| compound | case | method | remark | ΔE_seg (bulk Mo substitutional reference, negative = exothermic segregation) [eV] |
|---|---|---|---|---|
| Nb at the Σ7 (321)/[1̄11] symmetric tilt GB in bcc Mo | substitutional at the most compressed Mo site, one solute per 0.93 nm² | r2SCAN meta-GGA | this method missed its lab check | 0.32 |